{"formula": "(0001) surface of β-Si3N4 bearing 6.0 NH2 and 6.0 NH per square nanometer", "case": "band of the antisymmetric N-H stretch of NH2 bonded to Hf (the higher in wavenumber of 2 such; one mode per cell) at the reacting site after the step N-H* + N-Hf(NH2)3* → (N)2Hf(NH2)2* + NH3 (earlier: HfCl4 binds at N-H and loses Cl as HCl, then NH3 replaces the grafted group's Cl with NH2, releasing HCl (three times)), lateral cell size 1.5 nm²", "xc": "rev-vdW-DF2", "remark": "such values missed their lab check in r2SCAN+rVV10; the product may have lower forms", "harmonic wavenumber [cm-1]": 3490}
{"formula": "bare (0001)-oriented Ru", "case": "band of the bend of CH bonded to two C, Pt and Ru (mixed with the C-C stretch of CH bonded to two C, Pt and Ru; C-C stretch of CH2 bonded to C and Ru; the 4th highest in wavenumber of 8 such; one mode per cell) at the reacting site after the step Pt(MeCp)Me3 → C9H15Pt* + H* (Pt(MeCp)Me3 dissociates at a C-H bond of the ring's methyl), lateral cell size 1.0 nm²", "xc": "DFT-PBEsol", "remark": "such values missed their lab check in r2SCAN+rVV10; the product may have lower forms", "harmonic wavenumber [cm-1]": 1147}
{"formula": "GaN(10-10), with one NH2 on each top Ga and one H on each top N", "case": "band of the rock of NH2 bonded to Ga (one mode per cell) at the reacting site after the step N-H* + SiMe3(NMe2) → N-SiMe3* + HNMe2, 1.0 nm² cell", "xc": "r²SCAN+rVV10", "remark": "the product may have lower forms", "harmonic wavenumber [cm-1]": 875, "harmonic wavenumber with D in place of H [cm-1]": 643}
{"formula": "hydroxylated α-cristobalite SiO2(101) (single silanols, 4.9 OH/nm²)", "case": "gain peak (mostly the symmetric O-C stretch of CH bonded to two O) in the infrared difference spectrum (after less before, reacting groups only, field normal to the surface, 20 cm-1 line width) of the step O-Ru(C5H5)* + HCOOH → O-Ru(O2CH)* + CpH (earlier: RuCp2 binds at O-H and loses Cp as CpH), lateral cell size 1.6 nm²", "xc": "r²SCAN+rVV10", "remark": "such values missed their lab check in r2SCAN+rVV10; the product may have lower forms", "harmonic wavenumber [cm-1]": 1365}
{"formula": "hydroxylated m-HfO2(-111) with 2.3 terminal and 2.3 bridging OH groups per nm²", "case": "band of the C-C stretch of CH2 bonded to C and Si (mixed with the C-C stretch of CH3 bonded to C; rock of CH3 bonded to C; the lower in wavenumber of 2 such; one mode per cell) at the reacting site after the step O-H* + Si(nPr)Cl3 → O-Si(nPr)Cl2* + HCl, lateral cell size 1.3 nm²", "xc": "rev-vdW-DF2", "remark": "such values missed their lab check in r2SCAN+rVV10; the product may have lower forms", "harmonic wavenumber [cm-1]": 888}
{"formula": "cubic Y2O3", "case": "O–Al defect pair (O(i)–Al(Y)), charge -2, C1 symmetry, local vibrational mode: the 3rd highest of 5, mainly a stretch of O-Al", "xc": "HSE06 at r²SCAN's lattice", "remark": "its lab check passed, but had no case like this", "harmonic wavenumber [cm-1]": 702}
{"formula": "amorphous InGaZnO4 surface with 6.9 OH groups per nm²", "case": "band of the C-C stretch of CH3 bonded to C (mixed with the rock of CH3 bonded to C; skeletal bend at C bonded to three C and N; the highest in wavenumber of 4 such; 2 modes per cell) at the reacting site before the step O-SiH2(NHtBu)* + H2O → O-SiH2(OH)* + tBuNH2 (earlier: SiH2(NHtBu)2 binds at O-H and loses NHtBu as tBuNH2), lateral cell size 1.2 nm²", "xc": "DFT-PBEsol", "remark": "such values missed their lab check in r2SCAN+rVV10; one small patch, and a learned potential made the glass", "harmonic wavenumber (intensity-weighted mean) [cm-1]": 1226}
{"formula": "corundum (Al2O3)", "case": "C–C defect pair (C(Al)–C(Al)), charge +4, Ci symmetry, local vibrational mode: the 6th highest of 6, mostly of atoms other than the defect's C and C", "xc": "DFT-r2SCAN", "remark": "its lab check passed, but had no case like this", "harmonic wavenumber [cm-1]": 1033, "harmonic wavenumber (¹³C in place of ¹²C at both of the defect's C) [cm-1]": 1032}